DFT results

* NbTiGeSi3 [C2]: HSE06 density of states within about 0.2 eV of the Fermi energy 0.189 states/eV per atom
* Pd4Zn2InSn [P4/mmm]: PBEsol E_f -0.52 eV/atom
* LaLuS2 [R3m]: PBEsol bulk modulus K 92 GPa
* ordered HgSe0.4Te0.6 [R3m], uniaxially strained by +1.5% along [1-100]: HSE06 strain energy 1.007 meV/atom, tension-positive uniaxial stress 0.668 GPa
* YScZnNi [F-43m]: PBEsol (remark: without LO-TO splitting) highest phonon wavenumber at q = 0 (without LO–TO splitting) 206 1/cm
* YCuSe2 [C2/m]: LDA mean atomic volume 21.5 Å^3/atom
* K3HCl2 [P-3m1], +1.5% uniaxial strain along [11-20]: PBEsol computed VBM–CBM gap 3.50 eV
* ordered Cs0.2K0.6Na0.2H [Cm]: LDA mean atomic volume 20.3 Å^3/atom
* Ba2HfO4 [I4/mmm]: r2SCAN orientation-averaged phonon thermal conductivity at room temperature 4.869 W/m·K, lattice contribution to the thermal conductivity normal to the c axis at room temperature 5.409 W/m·K, phonon thermal conductivity along the c-axis at room temperature 3.788 W/m·K, lattice thermal conductivity (κ_xx + κ_yy + κ_zz)/3 at room temperature with one isotope per element 4.881 W/m·K
* W3Rh5 [Amm2], external pressure of 3 GPa: v2-sregTM density of states within about 0.2 eV of the Fermi energy 0.790 states/eV per atom
* LaAuO [P4/nmm]: WC (remark: doubtful: the gap is so narrow that the bands may be inverted) hole effective mass (harmonic mean over directions) 0.482 m₀
* CdHg2BeTe4 [I-4]: r2SCAN mean atomic volume 31.6 Å^3/atom
* LuSc2AlO6 [R3]: MACE-MPA-0 (machine-learned potential) bulk modulus K 179 GPa
* MnO [R3m], lattice fixed to that of CoO: r2SCAN magnetization M 0.00 μB/atom
* rocksalt PbSe [Fm-3m], uniaxially strained by -1.2% along [111]: r2SCAN lowest optical phonon frequency at Γ (imaginary shown as negative) 28.05 1/cm
* Ba3Ca3Bi2SbH3 [R32], external pressure of 8 GPa: HSE06 (remark: without LO-TO splitting) highest phonon wavenumber at q = 0 (without LO–TO splitting) 1167 1/cm